Computed values

| formula | space group | theory | result |
|---|---|---|---|
| HfTi₂Ga | Cmcm, No. 63 | r2SCAN meta-GGA | plasma frequency 2.97 eV; Fermi-surface rms average of v_F 2.64 ×10⁵ m/s; resistivity–mean free path product (ρλ) 16.1 ×10⁻¹⁶ Ω m²; ħω_p,min 2.04 eV; largest intraband plasma frequency 3.65 eV; electrical resistivity times electron mean free path (ρ·λ) for transport along the best axis 10.8 ×10⁻¹⁶ Ω m² |
| Ba₆Te₃SeBr₂ | C2/m, No. 12 | r2SCAN+rVV10 | plasma frequency 3.04 eV; Fermi-surface rms average of v_F 6.34 ×10⁵ m/s; resistivity–mean free path product (ρλ) 34.4 ×10⁻¹⁶ Ω m²; ħω_p,min 2.88 eV; largest intraband plasma frequency 3.13 eV; electrical resistivity times electron mean free path (ρ·λ) for transport along the best axis 32.6 ×10⁻¹⁶ Ω m² |
| MnSb₂O₆ | C2/m, No. 12 | r2SCAN+U | plasma frequency 0.77 eV; Fermi-surface rms average of v_F 1.37 ×10⁵ m/s; resistivity–mean free path product (ρλ) 165 ×10⁻¹⁶ Ω m²; ħω_p,min 0.68 eV; largest intraband plasma frequency 0.84 eV; electrical resistivity times electron mean free path (ρ·λ) for transport along the best axis 125 ×10⁻¹⁶ Ω m² |
| SmCoGa₄ | Cmcm, No. 63 | r2SCAN meta-GGA | plasma frequency 4.39 eV; Fermi-surface rms average of v_F 6.23 ×10⁵ m/s; resistivity–mean free path product (ρλ) 16.9 ×10⁻¹⁶ Ω m²; ħω_p,min 2.72 eV; largest intraband plasma frequency 5.49 eV; electrical resistivity times electron mean free path (ρ·λ) for transport along the best axis 10.3 ×10⁻¹⁶ Ω m² |
| CaScPt₂Ga₂ | P3̄m1, No. 164 | r2SCAN meta-GGA | plasma frequency 5.02 eV; Fermi-surface rms average of v_F 5.80 ×10⁵ m/s; resistivity–mean free path product (ρλ) 12.2 ×10⁻¹⁶ Ω m²; ħω_p,min 3.69 eV; largest intraband plasma frequency 5.57 eV; electrical resistivity times electron mean free path (ρ·λ) for transport along the best axis 10.3 ×10⁻¹⁶ Ω m² |
| LaAu₇Ga₅ | Imm2, No. 44 | r2SCAN meta-GGA | plasma frequency 3.91 eV; Fermi-surface rms average of v_F 6.68 ×10⁵ m/s; resistivity–mean free path product (ρλ) 22.9 ×10⁻¹⁶ Ω m²; ħω_p,min 3.17 eV; largest intraband plasma frequency 5.02 eV; electrical resistivity times electron mean free path (ρ·λ) for transport along the best axis 15.0 ×10⁻¹⁶ Ω m² |
| Mn₃B | I4̄, No. 82 | r2SCAN meta-GGA | plasma frequency 1.05 eV; Fermi-surface rms average of v_F 1.07 ×10⁵ m/s; resistivity–mean free path product (ρλ) 50.9 ×10⁻¹⁶ Ω m² |
| CuIr2O6 | P42/mnm | r2SCAN+U | plasma frequency 1.42 eV; Fermi-surface rms average of v_F 1.61 ×10⁵ m/s; resistivity–mean free path product (ρλ) 44.8 ×10⁻¹⁶ Ω m²; ħω_p,min 0.91 eV; largest intraband plasma frequency 1.62 eV; electrical resistivity times electron mean free path (ρ·λ) for transport along the best axis 35.8 ×10⁻¹⁶ Ω m² |
| Sn₃SeS₃ | Cmcm, No. 63 | r2SCAN+rVV10 | plasma frequency 3.22 eV; Fermi-surface rms average of v_F 5.13 ×10⁵ m/s; resistivity–mean free path product (ρλ) 26.5 ×10⁻¹⁶ Ω m²; ħω_p,min 2.37 eV; largest intraband plasma frequency 4.00 eV; electrical resistivity times electron mean free path (ρ·λ) for transport along the best axis 17.6 ×10⁻¹⁶ Ω m² |
| BaMg₂Zn₄Al | R3̄m, No. 166 | r2SCAN meta-GGA | plasma frequency 5.19 eV; Fermi-surface rms average of v_F 7.40 ×10⁵ m/s; resistivity–mean free path product (ρλ) 14.5 ×10⁻¹⁶ Ω m²; ħω_p,min 2.48 eV; largest intraband plasma frequency 6.11 eV; electrical resistivity times electron mean free path (ρ·λ) for transport along the best axis 10.8 ×10⁻¹⁶ Ω m² |
| Sc₂CoCuSn₂ | P3m1, No. 156 | r2SCAN meta-GGA | plasma frequency 2.04 eV; Fermi-surface rms average of v_F 2.49 ×10⁵ m/s; resistivity–mean free path product (ρλ) 31.9 ×10⁻¹⁶ Ω m²; ħω_p,min 1.59 eV; largest intraband plasma frequency 2.23 eV; electrical resistivity times electron mean free path (ρ·λ) for transport along the best axis 26.6 ×10⁻¹⁶ Ω m² |
| SrY2Al9 | R-3m | r2SCAN meta-GGA | plasma frequency 3.48 eV; Fermi-surface rms average of v_F 5.20 ×10⁵ m/s; resistivity–mean free path product (ρλ) 22.3 ×10⁻¹⁶ Ω m²; ħω_p,min 3.24 eV; largest intraband plasma frequency 3.59 eV; electrical resistivity times electron mean free path (ρ·λ) for transport along the best axis 21.0 ×10⁻¹⁶ Ω m² |
| NbPd₉Al₂ | P4/mmm, No. 123 | r2SCAN meta-GGA | plasma frequency 3.02 eV; Fermi-surface rms average of v_F 3.71 ×10⁵ m/s; resistivity–mean free path product (ρλ) 23.4 ×10⁻¹⁶ Ω m²; ħω_p,min 2.45 eV; largest intraband plasma frequency 3.27 eV; electrical resistivity times electron mean free path (ρ·λ) for transport along the best axis 21.3 ×10⁻¹⁶ Ω m² |
| Sr2RuN3 | C2/c | r2SCAN meta-GGA | plasma frequency 1.62 eV; Fermi-surface rms average of v_F 1.78 ×10⁵ m/s; resistivity–mean free path product (ρλ) 35.4 ×10⁻¹⁶ Ω m²; ħω_p,min 1.05 eV; largest intraband plasma frequency 2.25 eV; electrical resistivity times electron mean free path (ρ·λ) for transport along the best axis 19.0 ×10⁻¹⁶ Ω m² |
| NiPd5As | P4/mmm | r2SCAN meta-GGA | plasma frequency 3.45 eV; Fermi-surface rms average of v_F 4.51 ×10⁵ m/s; resistivity–mean free path product (ρλ) 20.2 ×10⁻¹⁶ Ω m²; ħω_p,min 3.33 eV; largest intraband plasma frequency 3.51 eV; electrical resistivity times electron mean free path (ρ·λ) for transport along the best axis 19.9 ×10⁻¹⁶ Ω m² |
| antiperovskite Fe3SnN | Pm-3m | r2SCAN meta-GGA | plasma frequency 3.52 eV; Fermi-surface rms average of v_F 3.17 ×10⁵ m/s; resistivity–mean free path product (ρλ) 13.5 ×10⁻¹⁶ Ω m²; current spin polarization 7 % |